DFT results

[ωB97M-V//ωB97X-D3(BJ)] gas-phase fragmentation of the CoHCl⁻ anion to CoCl⁻ and atomic hydrogen (remark: not checked against measurements): dissociation energy at 0 K = 3.33 eV
[ωB97M-V//ωB97X-D3(BJ)] the gas-phase dissociation Al(SH)2⁺ → Al(SH) + SH⁺ (remark: not checked against measurements): dissociation energy at 0 K = 5.48 eV
[ωB97M-V//ωB97X-D3(BJ)] InH⁺ formation from gaseous InHI⁺ by neutral loss of I (remark: not checked against measurements): dissociation energy at 0 K = 2.52 eV
[ωB97M-V//ωB97X-D3(BJ)] the gas-phase dissociation Ir(NH3)⁻ (in loosely held pieces) → Ir⁻ + NH3 (remark: not checked against measurements): dissociation energy at 0 K = 0.29 eV
[ωB97M-V//ωB97X-D3(BJ)] gas-phase dissociation InH(NEtMe)⁺ → In(NEtMe)⁺ + H (remark: not checked against measurements): dissociation energy at 0 K = 1.69 eV
[ωB97M-V//ωB97X-D3(BJ)] the gas-phase dissociation ZrMe2⁺ → ZrMe⁺ + CH3 (remark: not checked against measurements): dissociation energy at 0 K = 3.01 eV
[ωB97M-V//ωB97X-D3(BJ)] reaction MnOBr2⁺(g, rearranged) → MnBr2(g) + O⁺(g) (remark: not checked against measurements; the double hybrid and the other functionals disagree): dissociation energy at 0 K = 6.21 eV
[ωB97M-V//ωB97X-D3(BJ)] gas-phase dissociation SiMe3(CH2Ph)⁺ → SiMe2(CH2Ph)⁺ (rearranged) + CH3 (remark: not checked against measurements): dissociation energy at 0 K = 1.75 eV
[ωB97M-V//ωB97X-D3(BJ)] reaction BCl2(NH3)⁺(g) → BCl2⁺(g) + NH3(g) (remark: not checked against measurements): dissociation energy at 0 K = 2.83 eV
[ωB97M-V//ωB97X-D3(BJ)] gas-phase fragmentation of the HfCl4(CO)⁻ anion to HfCl3(CO)⁻ and atomic chlorine (remark: not checked against measurements): dissociation energy at 0 K = 4.43 eV
[ωB97M-V//ωB97X-D3(BJ)] loss of CO⁺ from gaseous Ru(CO)(N2)⁺ to leave neutral Ru(N2) (remark: not checked against measurements): dissociation energy at 0 K = 9.04 eV
[ωB97M-V//ωB97X-D3(BJ)] gas-phase dissociation SiMe2(OSiMe3)⁺ → SiMe(OSiMe3) + CH3⁺ (remark: not checked against measurements): dissociation energy at 0 K = 6.31 eV
[ωB97M-V//ωB97X-D3(BJ)] gas-phase fragmentation of the CH2FO⁻ anion to CH2F⁻ and atomic oxygen, parent molecule: fluoromethoxy radical (remark: not checked against measurements): dissociation energy at 0 K = 6.66 eV
[ωB97M-V//ωB97X-D3(BJ)] gas-phase dissociation Ru(dmbd)(CO)⁺ → Ru(dmbd)⁺ + CO, dmbd: 2,3-dimethylbutadiene (remark: not checked against measurements; far from the other functionals): dissociation energy at 0 K = 1.48 eV
[ωB97M-V//ωB97X-D3(BJ)] gas-phase dissociation HfCpH2⁺ → HfCpH + H⁺ (remark: not checked against measurements; a ground state's spin is unsure; spin-contaminated; a structure keeps a stray imaginary mode): dissociation energy at 0 K = 10.23 eV
[ωB97M-V//ωB97X-D3(BJ)] gas-phase dissociation VCl3(OEt)⁻ → VCl3 + OEt⁻ (remark: not checked against measurements): dissociation energy at 0 K = 5.00 eV